Computed values

Formula, Space group, Method, States at the Fermi level [per eV per atom]
YSiB, P-6m2, DFT (r2SCAN), 0.16
AgAuSb4, P2/m, r2SCAN+rVV10, 0.42
Sc4Ru2RhIn, R-3m, DFT (r2SCAN), 0.61
Zr2MoGe6, C222, DFT (r2SCAN), 0.24
Sr3Zn3Al8, Immm, DFT (r2SCAN), 0.37
LaAu8Al4, I4/mmm, DFT (r2SCAN), 0.38
La6GaSn, P4/mmm, DFT (r2SCAN), 1.16
La2AuAl, P4/mmm, DFT (r2SCAN), 0.79